With HSE06@PBE, we obtain for Hf3ZrO8 [P-4m2] (ε_biax = -3% in the (001) plane) a calculated lowest direct bandgap of 6.498 eV.